Q: What does LAK on r2SCAN geometries give for a Ga atom (bonded to 5 O; 3.38 Å from the defect) at interstitial H (charge +1; as a hydroxyl; nearest metals Ga at 2.5 Å, Zn at 2.6 Å, Zn at 2.7 Å, In at 2.7 Å and Zn at 3.1 Å) in amorphous InGaZnO4 (remark: such values missed their lab check; a learned potential made the glass)?
A: The ⁷¹Ga NMR quadrupolar coupling parameter C_Q is 20.4 MHz.